formula & symmetry & system & functional & remark & vacuum work function [eV] & experiment \\
\hline
(111) L12 Fe$_3$Pd surface & Pm-3m & 6.5-Å-thick slab & r²SCAN & - & 4.70 & - \\
(001) orthorhombic platinum silicide surface & Pnma & 9.0-Å-thick slab & PW91 & - & 4.74 & PtSi (Pnma): work function = 4.97 eV \\
(100) tetragonal LaAgAl$_3$ surface & I4mm & 8.7-Å-thick slab & PBE & - & 3.94 & - \\
CoNiSi4 & R-3m & (11-20) surface, 3.8 Å film & r²SCAN & - & 4.74 & - \\
(110) L10 PdAu surface & - & 8.0-Å-thick slab & LDA & - & 5.69 & - \\
(11-20) γ-molybdenum monocarbide surface & - & 8.7-Å-thick slab & r²SCAN & - & 4.26 & MoC (phase not stated): work function = 3.8 eV \\
(010) orthorhombic ordered W$_{0.5}$Mo$_{0.5}$ surface & Cmmm & 6.7-Å-thick slab & PBE & - & 4.78 & - \\
HfCu & Pm-3m & (110) surface, 9.0 Å film & PBEsol & - & 3.94 & - \\
W2Si3Ge & Amm2 & (010) surface, 9.2 Å film & PBE & - & 4.38 & - \\
(110) tetragonal IrPd surface & P4/mmm & 7.8-Å-thick slab & PBEsol & - & 5.36 & - \\
(10-10) delafossite silver gallium oxide surface & R-3m & 4.3-Å-thick slab & r²SCAN & - & 5.65 & - \\
(11-20) trigonal Si$_3$CGe$_2$ surface & P3m1 & 7.3-Å-thick slab & LDA & - & 4.79 & - \\
rhombohedral NbS$_2$ (niobium disulfide) & R-3m & atomically thin sheet, 3 layers thick & PBEsol & - & 5.41 & - \\
MnTiSe3 & R3m & sheet, 3 layers & rev-vdW-DF2 & not the ground state; doubtful & 5.17 & - \\
LaAc$_3$ & - & thin (111)-oriented layer, around 9 Å in thickness & PBEsol & - & 3.08 & - \\
(110) B2 PdIn surface & - & 13.8-Å-thick slab & BLYP & - & 4.02 & - \\
orthorhombic FeSb$_2$ (iron diantimonide) & Pnnm & (001) face, 8.3-Å-thick slab & PBEsol & - & 4.36 & - \\
trigonal Pb$_3$CSe & P3m1 & atomically thin sheet, 2 layers thick & PBE & doubtful & 3.41 & - \\
(101) C16 Zr$_2$Rh surface & - & 6.3-Å-thick slab & r²SCAN & - & 3.81 & - \\
(010) monoclinic ordered Ga$_{0.75}$Al$_{0.25}$N surface & C2/m & 4.5-Å-thick slab & PBE & - & 4.74 & Ga0.75Al0.25N (alloy, P63mc): work function = 2.9 eV (film, (000-1) face, Si-doped n-type, N-polarity, 20 nm strained on GaN, cleaned surface, UPS) \\
(010) orthorhombic TiAl$_2$ surface & Cmmm & 18.2-Å-thick slab & revPBE & - & 3.88 & - \\
orthorhombic NiSi (nickel monosilicide) & Pmmn & (010) face, 4.9-Å-thick slab & PW91 & - & 4.66 & NiSi (Pnma): work function = 4.82 eV \\
W$_2$Re & - & thin (001)-oriented layer, ~13 Å thick ({110} of the parent cubic lattice), outermost W replaced by Mo & LDA & - & 4.98 & - \\
monoclinic Hf$_2$ZrSe$_3$Te$_3$ & Cm & atomically thin sheet, 2 layers thick & PBE & - & 4.98 & - \\